DFT results

Crystal; Symmetry; Case; Theory; Result
HfSnTe4; Cmc2_1, No. 36; -; r²SCAN+D3(BJ); "unit-cell edge length a 4.064 Å; cell parameter along the b axis 16.37 Å; length of lattice vector c 11.43 Å"
Li2MgIn; Fm-3m; -; r2SCAN; "unit-cell edge length a 6.674 Å; mass per unit volume 3.418 g/cm³; mean nearest-neighbor separation 2.890 Å; minimum distance between any two atoms 2.890 Å"
Mg3Nb6O11; P-3m1; Zn substituting for Mg (4-fold site), 1 in 6; r2SCAN; "unit-cell edge length a 6.046 Å; length of lattice vector c 7.469 Å; average of the 4 shortest interatomic distances from the doping site 1.987 Å; ΔV/V (per-atom volumes) -0.086 %"
BaYF5; C2/c; Se substituting for F (2-fold site), 1 in 20; HSE06; "unit-cell edge length a 4.925 Å; cell parameter along the b axis 15.87 Å; length of lattice vector c 5.930 Å; average of the 2 shortest interatomic distances from the doping site 2.908 Å; ΔV/V (per-atom volumes) 8.931 %"